When molybdenum (100) surface, bare before adsorption, with 2.5 × 10¹⁴ H atoms/cm² adsorbed (surface unit cell of 0.79 nm²) is calculated with r2SCAN+rVV10 (remark: from a provisional projection; r2SCAN+rVV10's magnetism here may be an artefact), the mean H-Mo ICOHP for added H bonded to 2 Mo is -2.07 eV and the ICOBI-derived mean bond order of H–Mo bonds formed by added H having 2 Mo in the first coordination shell is 0.33.